Calculated properties

amorphous Al₂O₃ surface bearing 7.2 OH groups per nm², reaction InMe3 → InC2H6* + CH3* (InMe3 = trimethylindium), 1.11 nm² of surface per supercell by ωB97M-V//r2SCAN+rVV10 (remark: r2SCAN+rVV10 missed its lab check on barriers; one patch of a glass that a learned potential made; the slab has a lower form) => ΔE‡ relative to the separated reactants -0.93 eV
La2Al2I [P63/mmc], r2SCAN structure by DFT-PBEsol (remark: without dispersion, so weakly bound layers or chains may lie too far apart) => average Fermi velocity 4.57 ×10⁵ m/s